With PBEsol ΔSCF on r2SCAN geometries, we obtain for Ti on Mo's site next to a vacancy of S in 2H-MoS2 in P63/mmc (2H polytype, at the measured lattice, charge -2, atom: Ti with 5 S at 2.37 to 2.39 Å, part of the defect) (remark: such values missed their lab check, which had only other elements) a Ti 2p core-level binding energy shift relative to substitutional Ti on the Mo site in charge state -2 of 0.08 eV.
Calculations on the Ti–Y complex (Ti_Hf–Y_Hf) in hafnon (HfSiO₄) (charge -1, atom: Ti with 8 O at 1.98 to 2.37 Å, part of the defect) with r2SCAN ΔSCF (remark: such values missed their lab check, which had only other elements) yield a Ti 2p core-level binding energy shift relative to substitutional Ti on the Hf site in charge state 0 of -0.31 eV, an initial-state contribution to the Ti 2p core-level shift relative to substitutional Ti on the Hf site in charge state 0 of -0.34 eV and a final-state relaxation contribution to the Ti 2p BE shift (reference: Ti on the Hf sublattice at charge 0) of 0.03 eV.
Calculations on the Ti–Y complex (Ti_Al–Y_Al) in w-AlN (charge +1, atom: Ti with 4 N at 1.88 to 1.96 Å, part of the defect) with HSE06 ΔSCF on r2SCAN geometries (remark: such values missed their lab check, which had only other elements) yield a Ti 2p core-level binding energy shift relative to substitutional Ti on the Al site in charge state +1 of -0.18 eV.
With PBEsol ΔSCF on r2SCAN geometries, we obtain for a Ti atom (bonded to 1 H at 1.92 Å and 5 N at 2.04 to 2.16 Å; bonded to the added H; 1.9 Å into the electrode from the electrode's outer plane) at interstitial H (3.6 Å into the electrode from the electrode's outer plane) in a stack of TiN(001)/amorphous Al₂O₃/TiN(001) (remark: atoms' shifts narrowly missed their lab check; one small model of the interface; the stack has a lower, rebuilt form) a Ti 2p binding energy shift with respect to the same atom without the defect of -0.18 eV, a Ti 2p initial-state shift referenced to the same atom without the defect of -0.17 eV and a ΔEB^final(Ti 2p), screening term only, vs. the same atom without the defect of -0.01 eV.